Computed values

Q: What does GGA-PBEsol give for cubic Y2Zr2S7 [Fd-3m]?
A: The Hill-averaged Poisson ratio is 0.353, the longitudinal wave velocity of the polycrystalline aggregate is 5.545 km s⁻¹, the vt (polycrystal) is 2.641 km s⁻¹ and the Debye characteristic temperature from elastic data is 312.0 K.

Task: estimate the HSE result for hexagonal Fe6CSi2 [P-62m] (spins ferromagnetic).
Answer: magnetic moment 1.6 μ_B/atom

Q: What does r²SCAN give for orthorhombic La2CuSn6 [Amm2] (+2% biaxial strain in the (001) plane)?
A: The longest Cu–neighbour distance in the first coordination sphere is 2.648 angstrom and the strain component in the direction normal to (001) is -1.051 %.

Q: What does r²SCAN give for VSnTeS2Se [Cm]?
A: The magnetic moment is 0.2 μ_B/atom.

Task: estimate the rigid-ion Morse (force field) result for Ba2SnTiO6 [Fm-3m] (-3% uniaxial strain along [110]).
Answer: E_strain 9.435 meV/atom and σ_uniaxial (tensile > 0) -7.676 GPa

Q: What does EAM (force field) give for Ti2W7 [P-3m1]?
A: The cell volume per atom is 16 A^3/atom.

Q: What does rVV10 give for orthorhombic PbSnS2 [Amm2] (+0.5% biaxial strain in the (001) plane)?
A: The cell volume per atom is 26 A^3/atom.

Task: estimate the r2SCAN+D3(BJ) result for triclinic C7H6N4S [P-1] (at 0.5 GPa) (remark: without LO-TO splitting).
Answer: ω_max(Γ) 3152 cm-1